First-principles data

With r2SCAN+rVV10, we obtain for perovskite BaTiO3 with 2 Er for Ti and 1 O vacancy in 8 formula units (lowest arrangement found, stress-free, space group P1) (remark: not checked against measurements) an effective coordination number of Er of 5.9, a largest displacement of Er from its ideal site of 0.07 Å, a mean bond length of Ti of 1.906 Å, a shortest bond of Ti of 1.819 Å, an effective coordination number of Ti of 4.6 and a largest displacement of Ti from its ideal site of 0.27 Å.